Calculated properties

According to r²SCAN, the (0001) surface of BaLaCu3 (R-3m) has a surface energy of 0.26 J/m².
At the r²SCAN+rVV10 level, the (0001) face of trigonal Cl6MgSn (P312) shows a surface energy of 0.09 J/m².
According to r²SCAN+rVV10, the (100) face of cubic BiPb3 (Pm-3m) has a surface energy of 0.49 J/m².
At the r²SCAN level, the (001) face of tetragonal As6Mo4Rb3W2 (I4/mmm) (another cut) shows a surface energy of 0.84 J/m².
According to r²SCAN, the (111) face of Heusler AlNi2Ta (no spin) has a surface energy of 2.31 J/m².
At the GGA-PBE level, the (10-11) surface of IrSb (P63/mmc) shows a surface energy of 0.88 J/m².
According to r²SCAN+rVV10, the (001) face of tetragonal Ge2KNi2 (I4/mmm) (another cut, no spin) has a surface energy of 0.71 J/m².
At the r²SCAN+rVV10 level, the (331) face of cubic PdRuTi2 (Fm-3m) shows a surface energy of 2.29 J/m².
At the r²SCAN level, the (10-1) face of monoclinic HfZr2 (Cm) shows a surface energy of 2.06 J/m².
According to r²SCAN+rVV10, the (001) face of monoclinic C2Te2Th2Tl (C2/m) has a surface energy of 0.34 J/m².
At the GGA-PBE level, the (110) surface of BaLa3 (Pm-3m) shows a surface energy of 0.57 J/m².
According to GGA-PBE, the (10-11) surface of ScTaN2 (P63/mmc) has a surface energy of 2.49 J/m².
According to r²SCAN+rVV10, the (211) face of orthorhombic BBe2CsS4 (Ima2) has a surface energy of 0.43 J/m².
According to GGA-PBE, the (100) face of orthorhombic Cs2Li5Pt10 (Amm2) (another cut) has a surface energy of 0.60 J/m².
According to r²SCAN, the (001) surface of Ca3Cu2Si2 (Immm) has a surface energy of 0.57 J/m².
According to r²SCAN+rVV10, the (112) surface of LuHfH4 (P4/mmm) has a surface energy of 1.86 J/m².
At the r²SCAN level, the (111) face of cubic Laves phase Pd2Sr (Fd-3m) shows a surface energy of 1.02 J/m².
At the r²SCAN+rVV10 level, the (010) face of orthorhombic NiTh (Cmcm) shows a surface energy of 1.21 J/m².
At the r²SCAN+rVV10 level, the (21-30) face of trigonal GeKPtRb (P3m1) shows a surface energy of 0.39 J/m².
According to GGA-PBE, the (111) face of cubic BaHg (Pm-3m) has a surface energy of 0.44 J/m².
At the r²SCAN level, the (100) face of cubic ThTl3 (Pm-3m) shows a surface energy of 0.84 J/m².
At the r²SCAN level, the (010) face of orthorhombic AlRu2Y2 (Cmmm) shows a surface energy of 1.49 J/m².
At the r²SCAN+rVV10 level, the (010) surface of NaPaO3 (Pnma) (another cut) (remark: may be polar) shows a surface energy of 1.69 J/m².
At the r²SCAN level, the (11-20) surface of Zr3Tc2Ga3B (P63/mcm) shows a surface energy of 1.89 J/m².
According to r²SCAN, the (001) face of monoclinic As2MoS4Ta (P2/m) has a surface energy of 0.05 J/m².
According to r²SCAN+rVV10, the (100) face of orthorhombic BaH2O2 (Pnma) has a surface energy of 0.36 J/m².
At the r²SCAN level, the (20-1) face of monoclinic Ba2InPd2 (C2/c) shows a surface energy of 0.60 J/m².
At the r²SCAN level, the (114) face of tetragonal As2BaPd2 (I4/mmm) shows a surface energy of 0.72 J/m².